Within HSE06, Ni7PtSn8 [P-3m1] is found to have a density of states within about 0.4 eV of the Fermi energy of 0.342 states/eV per atom.

A neutral missing Zn atom in La2 Ni2 Zn1 [Immm, no. 71] (30-atom cell) was studied in PBEsol, where its density of states within about 0.4 eV of the Fermi energy equals 0.828 states/eV per atom.

Within PBEsol, Mn2Al3Si2 [Cm] is found to have a density of states within about 0.4 eV of the Fermi energy of 0.558 states/eV per atom, an electron spin polarization in an energy window around E<sub>F</sub> of -8.85 % and a largest atomic spin magnetic moment of 0.135 μ_B.

Within vdW-DF-cx, Al4 In1 La5 [P4/mmm, no. 123] is found to have a density of states within about 0.4 eV of the Fermi energy of 0.608 states/eV per atom.